Simulation summary

We ran rev-vdW-DF2 on the reaction OH* → H* + O* on Al/Rh-terminated RhAl(110) precovered with 5.9 Al(CH3) per nm² (slab cell with a surface area of 1.01 nm²) (remark: not checked against measurements; the surface itself rearranges; an adsorbed state may be short-lived) and found that its reaction energy at infinite separation of the adsorbed species is 1.28 eV.
We ran r²SCAN+rVV10//rev-vdW-DF2 on SiF3N(CH3)2(ads) → N(CH3)2(ads) + SiF3(ads) on Mo5Si3(110) with Si termination (remark: not checked against measurements) and found that its reaction energy at infinite separation of the adsorbed species is -1.07 eV.
We ran r²SCAN+rVV10 on the etch step (*P)2(*PH)GaF → the surface without it + GaF(g) (GaF leaving; once the site has reacted with 1 HF) on bare GaP(110) surface (1.25 nm² slab cell) (remark: not checked against measurements) and found that its reaction energy with the separated products as the final state is 3.17 eV and its E_des of the gaseous product is 1.18 eV.
We ran r²SCAN+rVV10//rev-vdW-DF2 on the step from cyclo[CH2CHCHCH2CHCHCHCH]* and O* (initial state) to cyclo[CH2CHCHCHCHCHCHCH]* and OH* (final state) on the Rh(100) facet (remark: not checked against measurements) and found that its reaction energy at infinite separation of the adsorbed species is -0.54 eV.
When the reaction AlI* → Al* + I* on Al-terminated D023-ZrAl3(110) is calculated with optB88-vdW//rev-vdW-DF2 (remark: this method puts whole depositions too far uphill), the reaction energy at infinite separation of the adsorbed species is -0.41 eV.
We ran r²SCAN+rVV10//rev-vdW-DF2 on Si–hfac bond cleavage on Ir(100) (SiOC(CF3)(CHC(CF3)(O))* → hfac* + Si*) (hfac: hexafluoroacetylacetonate) (remark: not checked against measurements) and found that its reaction energy at infinite separation of the adsorbed species is -0.63 eV.
When the reaction SiH3CH3* → CH3* + SiH3* on Ru/Si-terminated CsCl-type RuSi(110) precovered with 3.1 PF3 per nm² (slab cell with a surface area of 0.97 nm²) is calculated with optB88-vdW//rev-vdW-DF2 (remark: not checked against measurements; it may split as it lands), the reaction energy at infinite separation of the adsorbed species is 0.53 eV.
We ran rev-vdW-DF2 on the AlH(CH3)Cl* → Al(CH3)Cl* + H* step on a η2-CuAl(001) slab with Al/Cu termination, Miller indices referred to axes b < c < a (remark: this method puts whole depositions too far uphill) and found that its reaction energy at infinite separation of the adsorbed species is 0.29 eV.